DFT results

Calculations on a neutral Mg vacancy (V_Mg) (12-fold site) in RhMg₂ [Cmcm] (36-atom cell) with r²SCAN yield a mean outward displacement of first-shell atoms from the defect site of -0.096 angstrom and a displacement d_max of the most displaced host atom of 0.352 angstrom.
With HISS, we obtain for ZnNi₂V [P4/mmm] a computed energy band gap of 0.00 eV.
Calculations on Ge replacing Nb (Ge_Nb) in A15 IrNb₃ (1 in 24) with GGA-PBEsol yield a substitutional energy of 0.15 eV.
With GGA-PBEsol, we obtain for a (100) slab of Al₄Nb₂La [I4/mmm] (3.5 Å film) a near-Fermi-level density of states (DOS, window half-width ≈ 0.2 eV) of 1.256 states/eV per atom.